Computed values

Task: estimate the PBEsol on HSE06 geometries result for substitutional vanadium on the silicon site in sinoite (Si<sub>2</sub>N<sub>2</sub>O) (q = -2, S = 3/2, approximately C1 symmetry).
Answer: integrated spin density summed over all N sites 0.27 electrons, integrated spin density summed over all O sites 0.09 electrons, integrated spin density summed over all Si sites 0.16 electrons and integrated spin density summed over all V sites 2.47 electrons

Q: What does r2SCAN on HSE06 geometries give for the Ca<sub>Al</sub>–Hf<sub>Al</sub> complex in wurtzite AlN (charge -1, spin 1/2, about C1 symmetry, nucleus: Al with 4 N at 1.89 to 1.92 Å, 2.99 Å from the atom with the most spin) (remark: the isotropic part lacks core polarization)?
A: The isotropic ²⁷Al HFCC is 15.6 MHz and the ²⁷Al anisotropic hyperfine constant b (A∥ = a + 2b) is 7.17 MHz.

Q: What does rev-vdW-DF2 give for SiCl2N(C(CH3)(NCH3))(CH3) adsorbed on Co/Si-terminated CoSi2(110)?
A: The shortest adsorbate-to-substrate N–Si bond distance is 1.87 angstrom, the shortest adsorbate-to-substrate N–Co bond distance is 2.02 angstrom, the shortest adsorbate-to-substrate C–Co bond distance is 1.97 angstrom, the shortest adsorbate-to-substrate Si–Co bond distance is 2.19 angstrom, the d<sub>min</sub>(Si_ads-Si_surf) is 2.77 angstrom and the maximum C-N bond length within the adsorbate is 1.51 angstrom.

Task: estimate the G0W0@ωB97X-D3(BJ)//ωB97X-D3(BJ) result for gaseous CH2SiMe3 (name: trimethylsilylmethyl radical) (remark: not checked against measurements).
Answer: ionisation energy of occupied level 7, counted from the highest, degenerate levels grouped 14.3 eV, ionisation energy of occupied level 8, counted from the highest, degenerate levels grouped 14.7 eV, ionisation energy of occupied level 9, counted from the highest, degenerate levels grouped 15.8 eV, ionisation energy of occupied level 10, counted from the highest, degenerate levels grouped 20.8 eV, ionisation energy of occupied level 11, counted from the highest, degenerate levels grouped 22.0 eV and ionisation energy of occupied level 12, counted from the highest, degenerate levels grouped 23.1 eV

Q: What does HSE06 give for the Ca<sub>Ga</sub>–Mn<sub>Ga</sub> complex in hexagonal GaN (charge +1, spin 1, about Cs symmetry, nucleus: Ga with 4 N at 1.93 to 2.07 Å, 3.17 Å from the atom with the most spin) (remark: the isotropic part lacks core polarization)?
A: The principal value of A(⁶⁹Ga) closest to zero is 22.1 MHz, the ⁶⁹Ga A-tensor eigenvalue of intermediate magnitude is 22.4 MHz and the largest-magnitude principal value of the ⁶⁹Ga hyperfine tensor is 26.8 MHz.

Q: What does LAK on r2SCAN geometries give for a Zn atom (bonded to 5 O at 2.00 to 2.22 Å) in amorphous oxide of In and Zn in the atomic ratio 1:2 (defect-free, melt-quenched sample 7) (remark: such values missed their lab check; a learned potential made the glass)?
A: The C_Q(⁶⁷Zn) is 10.7 MHz.

Q: What does HSE06 give for an O vacancy decorated with 2 H atoms in the interfacial region of orthorhombic Hf<sub>0.5</sub>Zr<sub>0.5</sub>O<sub>2</sub>(100) on amorphous SiO<sub>2</sub> (3.0 Å from interface 1, on the orthorhombic Hf<sub>0.5</sub>Zr<sub>0.5</sub>O<sub>2</sub> side) (remark: one site in one model; a nearby site is lower; a lower state of another sort isn't counted; the passivant doesn't stay bonded at the defect; its depth differs with its charge; not checked against measurements)?
A: The binding energy (positive if bound) relative to 2 free H atoms (Fermi level at the VBM of orthorhombic Hf0.5Zr0.5O2) is 10.11 eV and the binding energy (positive if bound) relative to 2 free H atoms (Fermi level at mid-gap of orthorhombic Hf0.5Zr0.5O2) is 4.55 eV.

Task: estimate the RPBE result for near-interface O vacancy in Si<sub>4</sub>O<sub>5</sub>N<sub>2</sub>/Si(001) (4.7 Å into the amorphous Si4O5N2 from interface 1, total charge 0, reaction: among the atoms of Si-Si + HF, a step that breaks F-H and forms Si-H and Si-F) (remark: one path at one site in one model; the start is hardly a minimum; may include a change elsewhere in the stack; the reactants have a lower arrangement; the products have a lower arrangement; not checked against measurements).
Answer: reaction energy, ΔE -3.53 eV